Calculations on HCOOH* dissociation to HCOO* + H* at the (100) surface of iridium with rev-vdW-DF2 (remark: this method missed its lab check) yield an activation energy from the adsorbed reactant of 0.33 eV and a transition-state energy referenced to the vapour-phase reactant of -0.52 eV.

With RPBE//rev-vdW-DF2, we obtain for the loss of one H atom from adsorbed CH₃CH(CH₃)OH to the Mo(110) surface, leaving CH₃C(CH₃)OH* and H*, at a bromine precoverage of 5.3 atoms per nm² (surface cell area 1.12 nm²) (remark: the layer rearranges into a higher form than its reference, and a lower one may exist; the reactant is unbound in this method, so this means little) an activation energy from the adsorbed reactant of 1.71 eV.

With r²SCAN+rVV10//rev-vdW-DF2, we obtain for the bond-breaking step HCHO* → CH₂* + oxygen adatom on ruthenium (0001) with a preadsorbed CH₂CHCH₂ density of 2.9 nm⁻² (surface cell area 1.02 nm²) (remark: the same calculation in rev-vdW-DF2 missed its lab check on clean surfaces' barriers) an activation energy from the adsorbed reactant of 1.05 eV, a reverse barrier referenced to the products adsorbed separately of 2.13 eV and a difference in gas-referenced transition-state energy between the covered and clean surfaces (covered − clean) of 0.02 eV.

Calculations on the reaction CH3CH2CH2CH3* → CH3CH2CH2CH2* + H* on Rh(100) with r²SCAN+rVV10//rev-vdW-DF2 (remark: the same calculation in rev-vdW-DF2 missed its lab check) yield an activation energy from the adsorbed reactant of 0.44 eV and a transition-state energy referenced to the vapour-phase reactant of -0.29 eV.